DFT results

At the HSE06 level, K2FeCuC6N6 (P-1, #2) (remark: doubtful) shows a calculated maximum gap around the Fermi energy of 3.370 eV.

At the LDA level, the (11-20) CoCuIn3 surface (P3m1, #156) (film 6.6 angstroms in thickness) (remark: doubtful) shows a D(E) averaged from about 0.2 eV below to about 0.2 eV above EF of 0.635 states/eV per atom.